| Compound | Symmetry | Functional | Result |
|---|---|---|---|
| Cs2AgAlCl6 | Fm-3m | MACE-MPA-0 (machine-learned potential) | lowest zone-center optical phonon frequency (negative if imaginary) 39.96 cm-1 |
| InSc4N5 | No. 71 | LDA | effective mass of electrons 0.28 m0 |